1. Hg4SiSe6 [#9], Si-site Bi, 1/4 substitution: PET-OMat-S (machine-learned potential) ΔE_sub 1.80 eV
2. Ti2Pt2In [#127]: GGA-PBEsol bulk modulus B0 171 GPa
3. ZrScAl6 [#225]: GGA-PBEsol volume 16.8 Å3/atom
4. Ti3HfCN3 [#221]: BEEF-vdW average DOS within approximately ±0.4 eV of the Fermi level 0.392 states/eV per atom